Calculated properties

Calculations on monoclinic Sr3PbHf4Ge4O20 [C2] with r2SCAN meta-GGA yield a volume per atom of 14 A^3/atom. With r2SCAN meta-GGA, we obtain for tetragonal ZnInGaGeAs4(102) [I-4] (remark: may be polar) a surface formation energy of 0.8 J/m². With r²SCAN+rVV10, we obtain for orthorhombic Ba5In4Sb6 [Pmmn] a mass density of 5.67 g/cm^3, a decomposition energy (negative if stable) of -21 meV/atom and an atomization energy per atom of 3.52 eV/atom. With AMSET without the carriers' screening of phonons (r²SCAN's bands fitted to HSE06's, with spin-orbit coupling), we obtain for MgSnSb2 [I-42d] (temperature: 900, bands: hse06, carriers: holes, doping: 19) a S (AMSET, p = 10¹⁹ cm⁻³, T = 900 K) of 397 uV/K, a peak thermoelectric power factor (PF) for holes calculated with AMSET at 900 K of 32.7 μW/(cm K²), a doping-optimised p-type AMSET power factor along the most favourable axis at 900 K of 33.2 μW/(cm K²), a p-type power factor anisotropy at 900 K (AMSET, best-axis peak over worst-axis value at the same doping) of 1.0 and a dimensionless figure of merit at 900 K, optimized over hole concentration, for an assumed phonon thermal conductivity of 1.47. With DFT (PBEsol), we obtain for hexagonal Sc2AsTe(10-10) [P63/mmc] a surface formation energy of 0.9 J/m². Calculations on tetragonal KGe2AsTe [P42] with r2SCAN meta-GGA yield an elastic shear modulus of 18 GPa and an E of 45 GPa. Calculations on monoclinic BiSn4PTe4 [Cm] with r2SCAN meta-GGA yield a total magnetic moment per atom of 0.0 μ_B/atom. With r2SCAN meta-GGA, we obtain for orthorhombic Ga6GeAs4Se5 [Imm2] a calculated min. direct gap of 0.95 eV. Calculations on trigonal Bi2PTe3Br3(0001) [P31m] with r²SCAN+rVV10 yield a surface formation energy of 0.2 J/m². With Boltzmann equation in PET-MAD, on a structure that the potential relaxed and DFT didn't, we obtain for orthorhombic LuAlMoO6 [Pna21] (temperature: 300) a mean lattice thermal conductivity κ_L at room temperature (BTE, machine learning potential) of 5.74 W m-1 K-1, an isotropic average of κ_l at room temperature in the absence of isotopic disorder (MLFF-based Boltzmann transport calculation) of 5.78 W m-1 K-1, a mean relative phonon linewidth at room temperature (BTE, machine-learning potential) of 1.62 %, a κ_C/(κ_P + κ_C) at room temperature (phonon BTE, ML potential) of 9.35 %, a four-phonon scattering rate normalized to the total rate for heat-carrying phonons at room temperature (BTE with MLP force constants) of 1.9 % and a κ-weighted median phonon MFP (MLIP, BTE, 300 K) of 43.2 nm. Calculations on monoclinic BaCr5S8 [C2/m] with r2SCAN meta-GGA yield a mass density of 4.20 g/cm^3, a decomposition energy (negative if stable) of 23 meV/atom, an atomization energy per atom of 4.31 eV/atom and a density of states at the Fermi level of 0.55 per eV per atom. Calculations on Zn2SiO4 phase III(011) with r2SCAN meta-GGA yield a surface formation energy of 0.9 J/m². Calculations on AcRhC2 [P41] with r2SCAN meta-GGA yield a volume per atom of 16 A^3/atom. Calculations on monoclinic AuSbTe(111) [C2/m] with r²SCAN+rVV10 yield a surface formation energy of 0.5 J/m². With r²SCAN, from the Fermi surface, we obtain for cubic InS [Fm-3m] a mean free-carrier plasma frequency ω_pl of 6.36 eV. Calculations on monoclinic CoIrSb6 [C2/m] (temperature: 300, grain: 50) with Boltzmann equation in PET-MAD, on a structure that the potential relaxed and DFT didn't yield a mean lattice thermal conductivity κ_L at room temperature (BTE, machine learning potential) of 13.02 W m-1 K-1, a lattice contribution to the thermal conductivity at room temperature, maximum over all directions (Boltzmann transport, machine-learnt potential) of 13.63 W m-1 K-1, a smallest eigenvalue of κ_lat (ML potential, phonon BTE, T = 300 K) of 12.66 W m-1 K-1, a lattice thermal conductivity anisotropy ratio κ_max/κ_min at room temperature (BTE, machine-learned potential) of 1.08, an isotropic average of κ_l at room temperature in the absence of isotopic disorder (MLFF-based Boltzmann transport calculation) of 13.13 W m-1 K-1 and a mean relative phonon linewidth at room temperature (BTE, machine-learning potential) of 0.34 %. Calculations on orthorhombic MnFe3O5 [Cmcm] with Boltzmann equation in r²SCAN+U (remark: without scattering by spins) yield a ratio of κ_ph along the most conductive direction to that along the least conductive (300 K, Boltzmann equation, r²SCAN+U) of 1.86, a r2SCAN+U BTE phonon thermal conductivity κ_ph in the direction of poorest heat conduction at room temperature of 3.74 W m-1 K-1 and an average κ_lat (r2SCAN+U, 300 K) of 5.10 W m-1 K-1. With r2SCAN meta-GGA, we obtain for cubic Li3N [Pm-3m] a mass density of 0.98 g/cm^3 and a decomposition energy (negative if stable) of 6 meV/atom. As measured, Li3N (P6/mmm) has a density of 1.27 g/cm³. With r2SCAN meta-GGA, we obtain for orthorhombic ScNi2B2C [Cmcm] an elastic shear modulus of 85 GPa and an E of 223 GPa. Calculations on tetragonal ZnGeN2 [P-4m2] with DD-r²SCANH with spin-orbit coupling yield a calculated E_gap of 2.9 eV. As measured, ZnGeN2 (Pna21) has a band gap of 3.2 eV. Calculations on monoclinic ZrSnO4 [P2/c] with r2SCAN meta-GGA yield a volume per atom of 12 A^3/atom. With a model fitted to full electron-phonon transport (PBEsol, on bands fitted to HSE06's, with spin-orbit coupling), we obtain for triclinic AgAlSi2AsP3 [P1] (carriers: holes) a maximum p-type power factor of 28 μW/(cm K²). With r2SCAN meta-GGA, we obtain for cubic Mg2Hf3O8(210) [P4332] a surface formation energy of 1.4 J/m². With Meep, on r²SCAN+D4 with the gap of HSE06, we obtain for trigonal Li2Ag4Te3 [P-3m1] a wire-grid polarizer extinction ratio at 248 nm of 48.5 dB and a transmission of the wire grid at 248 nm of 42 %.